Simulation summary

CaInMoF6 (space group P-31c) was studied in r2SCAN + spin-orbit coupling, where its Mo orbital magnetic moment (spin quantization axis along c) equals -0.074 μ_B and its Mo orbital moment for magnetization along [1 1̄ 0] equals -0.067 μ_B. Within r2SCAN + spin-orbit coupling, CrFeAlB₂ (space group Amm2) is found to have a Fe orbital magnetic moment (spin quantization axis along c) of 0.015 μ_B and a Fe orbital moment for magnetization along the b axis of 0.024 μ_B.